According to RPBE on rescaled r2SCAN geometries, a free-standing 0.62 nm diameter [0001] nanowire of TaN in P-6m2 (8 atoms per repeat, as Ta4N4) (remark: partly reconstructed from the ideal cut) has a max. site magnetic moment of 0.28 μB, a lowest signed atom-resolved magnetic moment (positive along the largest moment) of -0.28 μB and a sum of local magnetic moments per 8-atom cell of 0.00 μB. According to r²SCAN, a free-standing wire, 1.21 nm across and running along [100], of NbP (niobium phosphide) in I41md (modeled as a periodic Nb12P12 cell of 24 atoms) (remark: magnetic here, unlike the bulk, perhaps spuriously) has a max. site magnetic moment of 0.86 μB, a lowest signed atom-resolved magnetic moment (positive along the largest moment) of -0.42 μB and a sum of local magnetic moments per 24-atom cell of 1.86 μB. At the PBEsol on rescaled r2SCAN geometries level, a free-standing wire, 0.79 nm across and running along [100], of Mo3Al intermetallic in Pm-3n (modeled as a periodic Al4Mo12 cell of 16 atoms) shows a max. site magnetic moment of 0.22 μB, a lowest signed atom-resolved magnetic moment (positive along the largest moment) of -0.01 μB and a sum of local magnetic moments per 16-atom cell of 1.02 μB. At the PBEsol on rescaled r2SCAN geometries level, an unsupported (100) film with a thickness of 1.1 nm, made of Mo (molybdenum) in Im-3m (7 atomic layers thick, top surface covered by an ordered chlorine overlayer at 10.1 atoms nm⁻²) shows a max. site magnetic moment of 0.00 μB. According to r²SCAN, an unsupported (100) film with a thickness of 1.1 nm, made of CoSi (cobalt monosilicide) in P213 (20-atomic-layer slab, both surfaces Co/Si-terminated and cut 0.87 Å above the next Co/Si layer, ordered O adlayer on the top surface at 5.2 atoms/nm²) (remark: magnetic here, unlike the bulk, perhaps spuriously) has a max. site magnetic moment of 0.95 μB, a lowest signed atom-resolved magnetic moment (positive along the largest moment) of -0.90 μB and a sum of local magnetic moments per 21-atom cell of 1.27 μB. According to RPBE on rescaled r2SCAN geometries, a free-standing 1.05 nm thick (110) film of RuAl in Pm-3m (5 atomic layers, with 7.9 Cl atoms/nm² adsorbed in an ordered layer on the top face) (remark: functionals differ widely on its moments) has a max. site magnetic moment of 0.00 μB. At the RPBE on rescaled r2SCAN geometries level, a free-standing wire, 0.85 nm across and running along [100], of CoSi2 (cobalt disilicide) in Fm-3m (modeled as a periodic Co8Si16 cell of 24 atoms) (remark: functionals differ widely on its moments) shows a max. site magnetic moment of 0.69 μB, a lowest signed atom-resolved magnetic moment (positive along the largest moment) of -0.54 μB and a sum of local magnetic moments per 24-atom cell of 0.09 μB. At the PBEsol on rescaled r2SCAN geometries level, a free-standing wire, 0.63 nm across and running along [110], of Rh (metallic rhodium) in Fm-3m (periodic cell containing 6 atoms) (remark: functionals differ widely on its moments) shows a max. site magnetic moment of 0.35 μB, a lowest signed atom-resolved magnetic moment (positive along the largest moment) of -0.35 μB and a sum of local magnetic moments per 6-atom cell of 0.00 μB. At the r²SCAN level, cleavage fracture on (211) planes in TiN (titanium mononitride) in Fm-3m (cleaved between atomic layers 0.86 Å apart, each surface terminated by both Ti and N) (remark: r2SCAN probably overstates the clean faces' magnetism) shows a maximum local magnetic moment at a rigid opening of 1.4 Å of 0.28 μB, a maximum local magnetic moment at a rigid opening of 1.9 Å of 0.53 μB, a maximum local magnetic moment at a rigid opening of 2.6 Å of 0.58 μB, a maximum local magnetic moment at a rigid opening of 3.6 Å of 0.59 μB and a max. atomic magnetic moment (rigid cleavage, fully separated) of 0.60 μB. At the r2SCAN+rVV10 level, cleavage fracture on (10-10) planes in C (carbon) in P63/mmc (layered graphitic form, each fracture surface keeping part of the same atomic plane) (remark: r2SCAN probably overstates the clean faces' magnetism; this cut was chosen for its relaxed work, and a flat one may break fewer bonds) shows a maximum local magnetic moment at a rigid opening of 3.6 Å of 0.78 μB and a max. atomic magnetic moment (rigid cleavage, fully separated) of 0.78 μB. At the PBEsol level, decohesion at a (0001) layer of interstitial nitrogen atoms in Co (cobalt) in P63/mmc (4.78 N atoms/nm² (1 per 4 primitive surface cells), charge-neutral supercell, cleaved between atomic layers 1.98 Å apart) shows a maximum local magnetic moment at a rigid opening of 2.2 Å of 1.86 μB and a max. atomic magnetic moment (rigid cleavage, fully separated) of 1.86 μB. According to r²SCAN, a free-standing wire, 0.8 nm across and running along [0001], of Ru (ruthenium metal) in P63/mmc (periodic cell containing 16 atoms) (remark: magnetic here, unlike the bulk, perhaps spuriously) has a max. site magnetic moment of 1.53 μB, a lowest signed atom-resolved magnetic moment (positive along the largest moment) of -1.53 μB and a sum of local magnetic moments per 16-atom cell of 0.00 μB. At the r2SCAN on rescaled PBEsol geometries level, a free-standing 0.45 nm diameter [100] nanowire of CoAl in Pm-3m (4 atoms per repeat, as Al2Co2) shows a max. site magnetic moment of 1.34 μB, a lowest signed atom-resolved magnetic moment (positive along the largest moment) of -0.07 μB and a sum of local magnetic moments per 4-atom cell of 2.54 μB. According to r²SCAN, a free-standing wire, 0.81 nm across and running along [110], of ZrN (zirconium mononitride) in Fm-3m (modeled as a periodic Zr7N7 cell of 14 atoms) (remark: magnetic here, unlike the bulk, perhaps spuriously; a lower magnetic state may have been missed) has a max. site magnetic moment of 0.43 μB, a lowest signed atom-resolved magnetic moment (positive along the largest moment) of 0.00 μB and a sum of local magnetic moments per 14-atom cell of 1.15 μB. According to RPBE on rescaled r2SCAN geometries, a free-standing wire, 1.2 nm across and running along [100], of TaP (tantalum phosphide) in I41md (modeled as a periodic Ta12P12 cell of 24 atoms) (remark: functionals differ widely on its moments; another spin state competes) has a max. site magnetic moment of 0.23 μB, a lowest signed atom-resolved magnetic moment (positive along the largest moment) of -0.16 μB and a sum of local magnetic moments per 24-atom cell of 0.48 μB. At the r²SCAN level, a free-standing 0.46 nm diameter [100] nanowire of Ta in Im-3m (3 atoms per repeat) (remark: magnetic here, unlike the bulk, perhaps spuriously; functionals differ widely on its moments; another spin state competes) shows a max. site magnetic moment of 0.14 μB, a lowest signed atom-resolved magnetic moment (positive along the largest moment) of -0.05 μB and a sum of local magnetic moments per 3-atom cell of 0.23 μB. According to PBEsol on rescaled r2SCAN geometries, an unsupported (11-20) film with a thickness of 0.41 nm, made of Os (osmium) in P63/mmc (3 monolayers) (remark: functionals differ widely on its moments) has a max. site magnetic moment of 0.00 μB. According to PBEsol on rescaled r2SCAN geometries, an unsupported (110) film with a thickness of 1.09 nm, made of Ir (iridium) in Fm-3m (8 atomic layers thick, top surface covered by an ordered fluorine overlayer at 9.5 atoms nm⁻²) (remark: functionals differ widely on its moments) has a max. site magnetic moment of 0.00 μB. At the PBEsol on rescaled r2SCAN geometries level, an unsupported (100) film with a thickness of 1.04 nm, made of RhAl (rhodium aluminide) in Pm-3m (7-layer slab, Al-terminated on both sides) (remark: the relaxation wasn't fully converged; functionals differ widely on its moments) shows a max. site magnetic moment of 0.05 μB, a lowest signed atom-resolved magnetic moment (positive along the largest moment) of 0.00 μB and a sum of local magnetic moments per 7-atom cell of 0.16 μB. At the r²SCAN level, cleavage through a sheet of Sn on Si sites in the (111) plane of Si in Fd-3m (1.95 Sn per nm² or 1 per 4 primitive cells of the plane, neutral cell, cut between atomic planes 2.36 Å apart) shows a maximum local magnetic moment at a rigid opening of 1.4 Å of 0.10 μB, a maximum local magnetic moment at a rigid opening of 2.2 Å of 0.30 μB and a max. atomic magnetic moment (rigid cleavage, fully separated) of 0.33 μB. According to r²SCAN, (111) cleavage through a layer of substitutional Nb on Cu sites in Cu (copper) in Fm-3m (4.52 Nb atoms/nm² (1 per 4 primitive surface cells), charge-neutral supercell, cleaved between atomic layers 2.06 Å apart) has a maximum local magnetic moment at a rigid opening of 2.2 Å of 0.52 μB and a max. atomic magnetic moment (rigid cleavage, fully separated) of 0.51 μB.